Zr6ZnSn in Pm-3 by PET-OMat-S (machine-learned potential) → isotropic shear modulus μ (Hill approximation) 47.10 GPa, polycrystalline Young's modulus (Hill) 121.0 GPa, C11 191.3 GPa, C12 44.61 GPa, C44 34.74 GPa, Poisson's ratio (Hill) 0.284
Cu4Ta3NbO12 in C2 by MACE-MPA-0 (machine-learned potential) → isotropic shear modulus μ (Hill approximation) 24.41 GPa, polycrystalline Young's modulus (Hill) 64.10 GPa, highest Γ-point phonon frequency of the simulation cell 874.6 cm-1, ΔE_mix vs. C2/m CuNbO3 and C2/m CuTaO3 1.932 meV per atom, Poisson's ratio (Hill) 0.313, longitudinal acoustic velocity (polycrystalline average) 3.816 km/s
SrPd2Zn in R-3m by MACE-MPA-0 (machine-learned potential) → isotropic shear modulus μ (Hill approximation) 24.19 GPa, polycrystalline Young's modulus (Hill) 62.65 GPa, C11 108.5 GPa, C12 43.33 GPa, C13 24.72 GPa, C33 71.65 GPa
monoclinic Br4 Cs3 Fr3 H2 in C2/m, #12 by PET-MAD-S 1.6 (machine-learned potential) → isotropic shear modulus μ (Hill approximation) 4.40 GPa, polycrystalline Young's modulus (Hill) 11.33 GPa, Poisson's ratio (Hill) 0.287, longitudinal acoustic velocity (polycrystalline average) 1.841 km/s, isotropic aggregate V_S 1.006 km/s, Debye temperature Θ_D from the average sound velocity 94.45 K
Ca4MgZnO6 in C2/m by HSE06 → isotropic shear modulus μ (Hill approximation) 65.41 GPa, polycrystalline Young's modulus (Hill) 168.0 GPa, highest Γ-point phonon frequency of the simulation cell 549.2 cm-1, ΔE_mix vs. P-3m1 Ca2ZnO3 and P-3m1 Ca2MgO3 -0.313 meV per atom, Poisson's ratio (Hill) 0.284, longitudinal acoustic velocity (polycrystalline average) 7.458 km/s
rhombohedral Au1 Ba2 P1 in R-3m, #166 by PET-OMAD-S (machine-learned potential) → isotropic shear modulus μ (Hill approximation) 13.99 GPa, polycrystalline Young's modulus (Hill) 35.89 GPa, C11 47.51 GPa, C12 14.67 GPa, C13 22.54 GPa, C33 34.38 GPa
hexagonal As1 N1 Ti2 in P63/mmc, #194 by PET-OMat-S (machine-learned potential) → isotropic shear modulus μ (Hill approximation) 98.70 GPa, polycrystalline Young's modulus (Hill) 250.0 GPa, C11 270.6 GPa, C12 119.4 GPa, C13 128.5 GPa, C33 315.5 GPa
In2GaBSb4 in Pmm2 by PET-OMAD-S (machine-learned potential) → isotropic shear modulus μ (Hill approximation) 23.79 GPa, polycrystalline Young's modulus (Hill) 61.86 GPa, Poisson's ratio (Hill) 0.300, Vickers hardness H_V from an empirical formula 3.592 GPa, longitudinal acoustic velocity (polycrystalline average) 3.771 km/s, isotropic aggregate V_S 2.014 km/s
trigonal Ba1 Cu2 La1 Sn2 in P-3m1, #164 by MACE-MPA-0 (machine-learned potential) → isotropic shear modulus μ (Hill approximation) 25.45 GPa, polycrystalline Young's modulus (Hill) 64.10 GPa, C11 101.6 GPa, C12 24.00 GPa, C13 33.08 GPa, C33 44.17 GPa
orthorhombic Ag1 Pd3 Ta6 in Amm2, #38 by PET-OMAD-S (machine-learned potential) → isotropic shear modulus μ (Hill approximation) 54.97 GPa, polycrystalline Young's modulus (Hill) 150.5 GPa, Poisson's ratio (Hill) 0.369, longitudinal acoustic velocity (polycrystalline average) 4.184 km/s, isotropic aggregate V_S 1.905 km/s, Debye temperature Θ_D from the average sound velocity 250.7 K
tetragonal As1 Bi1 Ca2 Cs2 in P4mm, #99 by PET-OMAD-S (machine-learned potential) → isotropic shear modulus μ (Hill approximation) 10.24 GPa, polycrystalline Young's modulus (Hill) 25.87 GPa, C11 37.66 GPa, C12 7.18 GPa, C13 11.89 GPa, C33 27.60 GPa
MnPdPt2O6 in Cmmm by MACE-MPA-0 (machine-learned potential) (remark: not the ground state) → isotropic shear modulus μ (Hill approximation) 64.60 GPa, polycrystalline Young's modulus (Hill) 172.3 GPa, highest Γ-point phonon frequency of the simulation cell 663.9 cm-1, ΔE_mix vs. Cmmm MnPt3O6 and Cmmm MnPd3O6 -31.48 meV per atom, Poisson's ratio (Hill) 0.334, longitudinal acoustic velocity (polycrystalline average) 5.322 km/s
trigonal Mo1 O6 Rb1 S1 in P312, #149 by MACE-MPA-0 (machine-learned potential) → isotropic shear modulus μ (Hill approximation) 21.98 GPa, polycrystalline Young's modulus (Hill) 57.96 GPa, C11 147.2 GPa, C12 93.33 GPa, C13 13.47 GPa, C33 50.88 GPa
Cd6ZnSe7 in R3m by Stillinger-Weber (force field) → isotropic shear modulus μ (Hill approximation) 30.53 GPa, polycrystalline Young's modulus (Hill) 77.38 GPa, C11 102.1 GPa, C12 35.98 GPa, C13 31.00 GPa, C33 98.52 GPa
orthorhombic Cu1 P3 Si2 in Imm2, #44 by PBEsol → isotropic shear modulus μ (Hill approximation) 55.69 GPa, polycrystalline Young's modulus (Hill) 142.1 GPa, Poisson's ratio (Hill) 0.275, longitudinal acoustic velocity (polycrystalline average) 7.349 km/s, isotropic aggregate V_S 4.093 km/s, Debye temperature Θ_D from the average sound velocity 520.6 K
Zr2N2O in I4/mmm by PBEsol → isotropic shear modulus μ (Hill approximation) 38.84 GPa, polycrystalline Young's modulus (Hill) 107.6 GPa, C11 189.8 GPa, C12 131.4 GPa, C13 127.6 GPa